With rev-vdW-DF2, we obtain for GaSeBr7 (Pc) (+1% uniaxial strain along [100]) an electron band mass of 1.71 m_e.

With DFT-HSE06, we obtain for orthorhombic ZnNiO2 (Pmmm) an electron band mass of 0.26 m_e.